Compound & System & Method & Remark & Result \\
\hline
a-MgAl2O4 & reaction Al-O + H2O → Al-OH + H-O of one molecule with one Al-O bond, at one 1.78 Å bond picked as typical, with the attacked Al bonded to 4 O, and the leaving O to 3 Al at angles of 112° and 117° to the bond & r2SCAN+rVV10 & a learned potential made the glass; the attacked bond doesn't fully break & computed E_g(Γ) of the product cell 3.99 eV \\
clean Ru(0001) surface & reaction Ru(EtCp)2 → C14H17Ru* + H* (by C-H scission; Ru(EtCp)2 = bis(ethylcyclopentadienyl)ruthenium) at a full inhibitor layer of methanesulfonic acid (bound by MeSO3H → CH3SO3* + ½ H2; 5.7 per nm²), less one molecule per cell,, 1.57 nm² cell, gas at 10 Pa & transition-state theory on rev-vdW-DF2//r2SCAN+rVV10 & not checked against measurements; assumes that the H is carried off; with estimated vibrations & log10 of the site-normalized net reaction rate in s⁻¹ at 150 °C, with competing channels neglected -9.8; log10 of the site-normalized net reaction rate in s⁻¹ at 250 °C, with competing channels neglected -8.2; log10 of the site-normalized net reaction rate in s⁻¹ at 350 °C, with competing channels neglected -7.1 \\
the gas-phase dissociative electron attachment e⁻ + SeEtCl → SeCl⁻ + C2H5 & - & r2SCAN-D4//ωB97X-D3(BJ) & not checked against measurements & thermochemical threshold at 0 K 0.05 eV \\
reaction Al(C2H5)2(EtCp)* → Al(C2H5)(EtCp)* + C2H5* on Al/Co-terminated CoAl(110) & - & rev-vdW-DF2 & - & Al-C separation at the saddle point for the dissociating bond 2.51 Å; transition-state imaginary-mode wavenumber with immobile slab atoms, sign dropped 87 cm^-1; q_ads(TS), net Bader charge -0.67 e; ΔE_ZPE‡ for the forward reaction -0.03 eV \\
clean Ir(111) surface & surface Ir atom (bonded to 9 Ir, and to C of the adsorbate; 0.2 Å above the adsorbate-free surface's top heavy atom) beside intact adsorbed Mo(CO)6, coverage 0.98 per nm² & RPBE ΔSCF on r2SCAN+rVV10 geometries & its lab check passed, but had no case like this; at best metastable, as a reacted form is lower & binding energy of the Ir 4f7/2 photoemission line (zero at the Fermi level, calibrated using one measured line) 60.75 eV; Ir 4f7/2 core-level shift with respect to the substrate line -0.06 eV \\
clean W(110) surface & reaction HfCp(NMe2)3 → C11H22HfN3* + H* (by C-H scission; HfCp(NMe2)3 = (cyclopentadienyl)tris(dimethylamido)hafnium) at a full inhibitor layer of aniline (bound by aniline → C6H6N* + ½ H2; 2.0 per nm²), less one molecule per cell,, 1.48 nm² cell, gas at 10 Pa & transition-state theory on rev-vdW-DF2//r2SCAN+rVV10 & not checked against measurements; an unconfirmed saddle; with estimated vibrations & Arrhenius activation energy of the reaction from the adsorbed state at 250 °C 0.70 eV; lg(k/s⁻¹) for the reaction starting from the adsorbed state, 250 °C 6.4; log10 k_r (reverse reaction, k_r in s⁻¹) at 250 °C -7.7; log10 of the reaction probability per impingement at T = 250 °C 0.0 \\
amorphous multicomponent oxide with In, Ga and Zn cations in a mole ratio of 3:2:1 & O atom (bonded to 1 In, 1 Ga and 1 Zn; to 2 In, 1 Ga and 1 Zn without the defect; 2.04 Å from the defect) at an O vacancy (charge +2; the missing O was bonded to 3 In and 1 Ga; nearest metals Ga at 2.1 Å, In at 2.3 Å, In at 2.4 Å, In at 2.8 Å and Zn at 2.9 Å) & r²SCAN & such values missed their lab check; a learned potential made the glass; includes a lasting rearrangement of the glass & electric quadrupole coupling constant C_Q of the O-17 nucleus 4.87 MHz; η_Q 0.54 \\
substrate-free HfO2 film 8 cation layers thick, cut parallel to the (112) plane of the tetragonal P42/nmc crystal & indexed on a 3.6 × 3.6 × 5.2 Å cell, with 3 H2O taken up on each face per 36 Å² cell & one-shot HSE06 on r2SCAN+rVV10 orbitals and geometries & not checked against measurements & energy of the parent bulk crystal relative to the bulk monoclinic (P21/c) phase 155.5 meV per cation \\